the reaction CH2CCHC(CH2)O* → CH2CCHCCH2* + O* on Al/Cu-terminated η2-CuAl(001) (axes b < c < a) / harmonic transition-state theory on rev-vdW-DF2 (remark: this method missed its lab check on barriers; a much lower path may exist) / log10 kf(200 °C) in s⁻¹: -2.6 / log10 kf(300 °C) in s⁻¹: 0.2 / log10 kf(400 °C) in s⁻¹: 2.1 / log10 kb (s⁻¹ per site, unit coverages) at 300 °C: -2.5
clean (0001) surface of β-Si3N4, surface N atom (bonded to 2 Si, and to Ta of the adsorbate; 0.2 Å below the adsorbate-free surface's top heavy atom) beside intact adsorbed TaCl5, coverage 0.67 per nm² / r2SCAN on r2SCAN+rVV10 geometries (remark: the surface is metastable, as it has a lower form; partly dissociated, with a bond stretched by over 18%; less sure, as electrons probably drifted into a level that the hole pulls down) / Bader charge on core-ionised N, counting the hole's positive charge: -1.56 e
N on O's site near the interface of amorphous Al2O3 on amorphous InGaZn4O7, 6.4 Å into the amorphous InGaZn4O7 from interface 1, at a site bonded to 1 Ga + 1 In + 2 Zn / hybrid DFT (HSE06) (remark: one site in one model; a metastable level; the glass itself may hold the carrier; this method missed its lab check) / vertical charge transition level above the VBM of amorphous InGaZn4O7 (charge 0 → -1): 2.31 eV / structural relaxation energy after vertical charging, q = 0 to q = -1: 1.39 eV / vertical charge transition level above the VBM of amorphous InGaZn4O7 (charge -1 → 0): -0.05 eV / structural relaxation energy after vertical charging, q = -1 to q = 0: 0.97 eV / total mass-weighted displacement, 0/-1: 5.4 amu^½ Å
Al1 C1 Ti2 (space group P63/mmc, No. 194), point defect Ca_Al / DFT (r2SCAN) / Ca magnetic moment: 0 μB / trace of the relaxation volume tensor: 10.4 Å^3 / shortest Ca-Ti interatomic distance: 2.96 Å / shortest Ca-Al interatomic distance: 3.14 Å
Ga at the Σ3 (112)[1-10] symmetric tilt grain boundary in fcc Al, substituting for Al 0.7 Å from the boundary plane, one solute atom per 0.78 nm² / DFT (r2SCAN) (remark: this method missed its lab check) / dopant or impurity segregation energy, bulk Al substitutional site as zero (negative if trapped): -0.16 eV
heavily tin-doped GaN (P63mc, 6.25% of the nitrogen replaced, 2.7×10²¹ dopant atoms/cm³), periodic array of neutral dopants, at the undoped r2SCAN lattice, no spin-orbit coupling / TASK on r2SCAN geometries (remark: not checked against measurements) / unfolded valence-band group velocity relative to the undoped host at the one-hole-per-dopant Fermi level: 0.94 / retained spectral weight of the unfolded valence band at the energy corresponding to one hole per dopant: 53 % / percentage of valence-band character on Sn at the hole Fermi level for one hole per dopant: 0.3 % / replaced-atom fraction of the undoped host valence band at the level that one hole per dopant would reach: 4.8 %
indium gallium oxide (amorphous, 3 In per 1 Ga), Ga atom (neighbours O at 1.86, 1.87, 1.97 and 2.01 Å; H at 1.69 Å; nearest metal In at 3.19 Å; 1.69 Å from the defect) at an O vacancy holding one H (charge +1; as H on metal; the missing O was bonded to 3 In and 1 Ga; nearest metals Ga at 1.8 Å, In at 2.2 Å, In at 2.3 Å, In at 2.8 Å and Ga at 3.4 Å) / DFT (r2SCAN) (remark: such values missed their lab check; a learned potential made the glass) / ⁷¹Ga NMR quadrupolar coupling parameter C_Q: -17.9 MHz / ηQ: 0.88
HCHO* decomposition to HCO* and H* on the (111) face of iridium carrying 3.1 acetylacetonate groups per square nanometer, 1.61 nm² cell, acac: acetylacetonate / harmonic transition-state theory on r2SCAN+rVV10//rev-vdW-DF2 (remark: the same calculation in rev-vdW-DF2 missed its lab check on clean surfaces' barriers; the layer has a lower arrangement that the search missed; the layer rearranges into a higher form than its reference, and a lower one may exist; the search may have missed a lower arrangement of the layer; any barrier to entering the layer is left out; the saddle is mainly another motion than the bond's breaking) / log10 of the reactive uptake coefficient at 300 °C, excluding site blocking by the layer: 0.0
second transition state in the aqueous cleavage of the B-O bond of B(OH)2-OSi(OH)3 (a cluster model of borosilicate glass) by water, 1 further explicit water, in pure water, associative path; at this point: B-O breaks and 2 H transfers / ωB97M-V/SMD//B3LYP-D4 / B-O Wiberg bond order (bond to the leaving group): 0.62 / central B atomic charge (IAO): 0.90 e / IAO partial charge of the leaving oxygen atom: -0.85 e
bare W(110), C atom (in C3NiO3; bonded to O and Ni, and to 3 W of the surface; one of 2 alike) of the adsorbed product of the step Ni(CO)4 → Ni(CO)3* + CO*, coverage 0.88 per nm² / PBEsol ΔSCF on r2SCAN+rVV10 geometries (remark: not checked against measurements; the product may have lower forms) / C 1s CLS with the bare substrate's work function added, vs. gaseous Ni(CO)4 (C site bonded to O and Ni): -4.23 eV
Al2 Pt1 (space group Fm-3m, No. 225), fluorite-type structure, under a constant hydrostatic pressure of 4 GPa, in tension along [111], other stresses relaxed, stress and strain counted from the hydrostatic state / DFT (r2SCAN) (remark: past the first instability in r2SCAN) / lowest phonon frequency at 15% tensile strain (small-supercell wavevectors, translational modes excluded, negative if imaginary): -0.83 THz / lowest phonon frequency at 17.5% tensile strain (small-supercell wavevectors, translational modes excluded, negative if imaginary): -1.17 THz / lowest phonon frequency at 20% tensile strain (small-supercell wavevectors, translational modes excluded, negative if imaginary): -2.08 THz / lowest phonon frequency at 30% tensile strain (small-supercell wavevectors, translational modes excluded, negative if imaginary): -3.65 THz
pristine (111) facet of Pt, ordered monolayer of the sulfonic acid C12H26O3S (R-SO3H → RSO3* + ½ H2, R = dodecyl), 5 molecules per nm², 1 per cell / BEEF-vdW on rev-vdW-DF2 geometries (remark: this kind of calculation missed its lab check; such changes were mostly too negative; includes a rearrangement of the surface) / work function change upon coating: -2.25 eV
amorphous In-Ga-Zn oxide (In:Ga:Zn = 1:2:1), 18 In atoms, defect-free, quenched sample 7 / DFT (r2SCAN) (remark: not checked against measurements; a learned potential made the glass) / mean initial-state ΔEB(In 1s) for the 6 sites with In–O coordination number 5 (zero at the mean of all In sites): 0.10 eV / mean initial-state ΔEB(In 1s) for the 11 sites with In–O coordination number 6 (zero at the mean of all In sites): -0.06 eV
gaseous La(NH2)(NEtMe)2, name: amidobis(ethylmethylamido)lanthanum / binary-encounter-Bethe (BEB) theory on G0W0 levels//ωB97X-D3(BJ) (remark: not checked against measurements) / total electron impact ionisation cross-section at 50 eV: 32.3 Å² / total electron impact ionisation cross-section at 70 eV: 33.7 Å² / total electron impact ionisation cross-section at 100 eV: 32.5 Å² / total electron impact ionisation cross-section at 200 eV: 25.4 Å² / total electron impact ionisation cross-section at 500 eV: 14.7 Å² / total electron impact ionisation cross-section at 1000 eV: 8.88 Å²
amorphous In-Ga-Zn-O (In:Ga:Zn = 2:3:1), O atom (bonded to 3 Ga; 2.95 Å from the defect) at an O vacancy holding one H (charge +1; as H on metal; the missing O was bonded to 1 In and 2 Ga; nearest metals Ga at 1.8 Å, In at 2.2 Å, Ga at 2.5 Å, Ga at 3.4 Å and Ga at 3.8 Å) / HSE06 on r2SCAN geometries (remark: such values missed their lab check; a learned potential made the glass) / NQCC C_Q for ¹⁷O: 5.99 MHz
Ge-I, (H_i + Sn_Ge) complex, at the measured lattice, charge 0, spin 1/2, about C3v symmetry, nucleus: Ge with 4 Ge at 2.44 to 2.45 Å and 1 H at 2.77 Å, 3.97 Å from the atom with the most spin, mean of 3 alike / hybrid DFT (HSE06) (remark: this charge is never the stable one; sensitive to the k-mesh) / atomic spin population (Voronoi partitioning): 0.046 electrons / s contribution to the site's PAW-sphere spin magnetisation: 0.007 electrons / p-orbital spin population in the atom's PAW sphere: 0.025 electrons